First-principles data

ordered In0.5Al0.5N in Cm, neutral v_{In} (site 3 of 3), 32-atom cell by DFT-PBEsol -> net μ_spin per cell 3 Bohr magnetons, largest atomic spin magnetic moment 0.595 Bohr magnetons
RhAu4 in I4/m by PET-OMat-S (machine-learned potential) -> enthalpy of formation 0.08 eV atom⁻¹
Pt5Zn6 in Immm by optB88-vdW -> density of states N(E) averaged over approximately EF ± 0.4 eV 0.240 states/eV per atom
Sn3PtS8 in P-3m1 by TASK -> conduction-band effective mass 1.36 m0